Compound, Case, Method, Remark, Result
otherwise hydrogen-terminated Ge(001) 2x1 surface, "reaction SiH2Cl* + H* → SiH2* + HCl(g) (elimination from an adsorbed fragment; the group's Cl leaves with the other site's H) at the two atoms of one dimer (Ge-SiH2Cl and Ge-H), 2.56 nm² slab cell", transition-state theory on HSE06-D3(BJ)//r2SCAN+rVV10, not checked against measurements; a lower path may exist, "log₁₀ of the first-order rate constant for crossing the barrier from the start of the path, in s⁻¹, at 300 °C -9.5; log₁₀ of the first-order rate constant for crossing the barrier from the start of the path, in s⁻¹, at 400 °C -6.1; log₁₀ of the first-order rate constant for crossing the barrier from the start of the path, in s⁻¹, at 500 °C -3.5"
(0001) surface of β-Si₃N₄ covered with NH₂ (6.0 nm⁻²) and NH (6.0 nm⁻²), "reaction N-H* + Mg(EtCp)2 → N-Mg(EtCp)* + EtCpH (first ligand exchange), periodic cell with a 1.50 nm² cross section", transition-state theory on HSE06-D3(BJ)//r2SCAN+rVV10 with a ωB97M-V cluster correction, r2SCAN+rVV10 missed its lab check on barriers, lg(k/s⁻¹) for passage over the barrier from the adsorbed state at 100 °C -5.4; lg(k/s⁻¹) for passage over the barrier from the adsorbed state at 200 °C -1.6; lg(k/s⁻¹) for passage over the barrier from the adsorbed state at 300 °C 0.9; lg(k/s⁻¹) for passage over the barrier from the adsorbed state at 400 °C 2.6
α-cristobalite SiO₂(101) surface with 4.9 single silanol groups/nm², "reaction O-SiH2(OH)* + H2O → O-SiH(OH)2* + H2 (co-reactant's ligand exchange; following O-H* + SiH2(NEt2)2 → O-SiH2(NEt2)* + HNEt2 and then O-SiH2(NEt2)* + H2O → O-SiH2(OH)* + HNEt2; the grafted Si is bonded to one O of the surface), periodic cell with a 1.63 nm² cross section", transition-state theory on RPBE//r2SCAN+rVV10, r2SCAN+rVV10 missed its lab check on barriers; a higher saddle may lie on the way, lg(k/s⁻¹) for passage over the barrier from the adsorbed state at 300 °C -2.6; lg(k/s⁻¹) for passage over the barrier from the adsorbed state at 400 °C -0.7
adatom-reconstructed clean Si(111)-2×2, "reaction P(SiH3)3(g) → P(SiH3)2* + SiH3* (dissociative adsorption; P(SiH3)2 goes to the Si adatom and SiH3 to the Si rest atom) at an adatom and the nearest rest atom (bare Si and bare Si), 1.54 nm² slab cell", transition-state theory on HSE06-D3(BJ)//r2SCAN+rVV10, r2SCAN+rVV10 missed its lab check on barriers; a spin crossing wasn't calculated; its electronic state is in doubt; the surface has already gained unpaired spins, common logarithm of the rate constant in s⁻¹ for the adsorbed reactant to cross the barrier at 400 °C 10.6; common logarithm of the rate constant in s⁻¹ for the adsorbed reactant to cross the barrier at 600 °C 10.9; common logarithm of the rate constant in s⁻¹ for the adsorbed reactant to cross the barrier at 800 °C 11.1; common logarithm of the rate constant in s⁻¹ for the adsorbed reactant to cross the barrier at 1000 °C 11.2
"otherwise clean Si0.5Ge0.5(001)-2×1, strained to the lattice of Si (−2.0%)", "reaction SiHCl* → SiH* + Cl* (decomposition of an adsorbed fragment; the group's Cl moves to a surface Si atom that is two bonds from its site) bridging the two atoms of one dimer (Si and Si), 2.36 nm² cell", transition-state theory on rev-vdW-DF2//r2SCAN+rVV10, "r2SCAN+rVV10 missed its lab check on barriers; may be too high, as neighbouring dimers tilt alike at a saddle; one random arrangement of the alloy", common logarithm of the reaction rate constant over the barrier (s⁻¹) at T = 400 °C 9.2; common logarithm of the reaction rate constant over the barrier (s⁻¹) at T = 600 °C 10.0; common logarithm of the reaction rate constant over the barrier (s⁻¹) at T = 800 °C 10.5; common logarithm of the reaction rate constant over the barrier (s⁻¹) at T = 1000 °C 10.8
bare amorphous Al₂O₃ surface, "ligand transfer O* + COCl2 → O-COCl* + Cl*, which hands Cl to a top Al atom (originally bonded to 3 O), lateral cell area of 1.11 nm²", transition-state theory on ωB97M-V//r2SCAN+rVV10, not checked against measurements; a higher saddle may lie on the way; one patch of a glass that a learned potential made; the ligand ends on another atom; the saddle covers only a later part of the step, "lg(k/s⁻¹) at 150 °C, reactant already adsorbed 5.6; lg(k/s⁻¹) at 250 °C, reactant already adsorbed 7.0; lg(k/s⁻¹) at 350 °C, reactant already adsorbed 7.9"